e + Re(NH2) → Re+ + NH2- + e (ion-pair production, gas phase) | ωB97M-V//ωB97X-D3(BJ) (remark: not checked against measurements; unsure, as CCSD(T) disagrees) | Eth (thermochemical, 0 K): 9.93 eV
the gas-phase dissociative ionization e⁻ + Si(nPr) → Si + nPr⁺ (rearranged) + 2 e⁻ | r²SCAN-D4//ωB97X-D3(BJ) (remark: not checked against measurements) | Eth (thermochemical, 0 K): 9.90 eV
gas-phase dissociative electron attachment e⁻ + RuCpH(CO)2 → RuCp(CO)2 + H⁻ | B2GP-PLYP-D3(BJ)//ωB97X-D3(BJ) (remark: not checked against measurements) | Eth (thermochemical, 0 K): 2.68 eV
gas-phase dipolar dissociation e⁻ + AlH(NH3) → AlH⁻ + NH3⁺ + e⁻ | r²SCAN-D4//ωB97X-D3(BJ) (remark: not checked against measurements) | Eth (thermochemical, 0 K): 10.11 eV
the gas-phase dissociative ionization e⁻ + PMe2(OtBu) → PMe2 + OtBu⁺ (rearranged) + 2 e⁻ | PBE0-D3(BJ)//ωB97X-D3(BJ) (remark: not checked against measurements) | Eth (thermochemical, 0 K): 9.37 eV
electron-induced loss of a singly charged chlorine cation from gas-phase NiCl2(NH3) leaving neutral NiCl(NH3) and 2 free electrons | ωB97M-V//ωB97X-D3(BJ) (remark: not checked against measurements) | Eth (thermochemical, 0 K): 16.21 eV
gas-phase ion-pair dissociation e⁻ + CFBrI2 → CFI2⁺ + Br⁻ + e⁻ | CCSD(T)//ωB97X-D3(BJ) (remark: not checked against measurements) | Eth (thermochemical, 0 K): 6.82 eV
the gas-phase ion-pair formation e⁻ + HfCl4(C2H4) → HfCl3(C2H4)⁺ + Cl⁻ + e⁻ | PBE0-D3(BJ)//ωB97X-D3(BJ) (remark: not checked against measurements) | Eth (thermochemical, 0 K): 7.68 eV
the gas-phase dissociative electron attachment e⁻ + IrMe → Ir⁻ + CH3 | B2GP-PLYP-D3(BJ)//ωB97X-D3(BJ) (remark: not checked against measurements) | Eth (thermochemical, 0 K): 1.35 eV
gas-phase dissociative electron attachment e⁻ + AlMe2(Me-amd) → AlMe2 + Me-amd⁻, Me-amd: N,N'-dimethylacetamidinato | PBE0-D3(BJ)//ωB97X-D3(BJ) (remark: not checked against measurements) | Eth (thermochemical, 0 K): 3.38 eV
dissociative (e,2e) reaction of gas-phase GeH3(NiPr2) leading to neutral GeH3 and structurally rearranged NiPr2⁺ | PBE0-D3(BJ)//ωB97X-D3(BJ) (remark: not checked against measurements) | Eth (thermochemical, 0 K): 7.95 eV
gas-phase dissociative ionization e⁻ + NEtMe → CH3CH2NCH2⁺ + H + 2 e⁻, parent molecule: ethylmethylaminyl radical | CCSD(T)//ωB97X-D3(BJ) (remark: not checked against measurements) | Eth (thermochemical, 0 K): 10.36 eV